Calculated properties

Zn2Pt3Ta (P4/mmm, tetragonal) by hybrid DFT (HSE06) -> theoretical band gap 0.00 eV
InCuSb2 (Cmmm) by TM -> formation energy 0.09 eV per atom
TaAs (I4_1md, tetragonal), +0.5% uniaxial strain along [001] by AM05 -> volume 17.0 Å³ per atom
NbYO4 (P2/c, monoclinic) by DFT (r2SCAN) -> hole mass (harmonic mean over directions) 1.776 m_e, highest zone-centre vibration of the computed cell 804.9 cm⁻¹